HfMoPbTa [C2/m, no. 12]; PBEsol; density: 13.26 g cm⁻³; energy relative to the most stable decomposition products: 80 meV atom⁻¹; total density of states (TDOS) at EF: 0.92 per eV per atom
MoHg7P12N [P63]; r2SCAN+rVV10; density: 7.16 g cm⁻³; energy relative to the most stable decomposition products: 272 meV atom⁻¹; cohesive energy Ec: 2.65 eV/atom
HgS2Se2W2 [P63/mmc, no. 194]; r²SCAN; density: 8.73 g cm⁻³; energy relative to the most stable decomposition products: 21 meV atom⁻¹; cohesive energy Ec: 4.54 eV/atom
O4TiV [Pmm2, no. 25]; r2SCAN+rVV10; density: 4.12 g cm⁻³; energy relative to the most stable decomposition products: 89 meV atom⁻¹; cohesive energy Ec: 6.48 eV/atom; total density of states (TDOS) at EF: 0.21 per eV per atom